Simulation summary

[PET-OMat-S+D3(BJ) (machine-learned potential)] YHBrI (space group R3m, rhombohedral), isolated sheet, 2 layers thick: cleavage energy = 0.28 J/m2
[SevenNet-l3i5 (machine-learned potential)] ordered AgTa₀.₂₅Nb₀.₇₅O₃ (space group Im-3m, cubic): bulk modulus = 197 GPa
[hybrid DFT (HSE06)] ordered Mg₁.₅Zn₀.₅Au (space group P4/mmm, tetragonal), platinum replacing gold, 1 in every 16 substituted: density of states within about 0.4 eV of the Fermi level = 0.236 states/eV per atom
[PET-MAD-S 1.6 (machine-learned potential)] IrNb₁₄Ta (space group Cmmm, orthorhombic), neutral niobium vacancy (site 6 of 6), 32 atoms per supercell, pure elements as reference: defect formation energy = 2.68 eV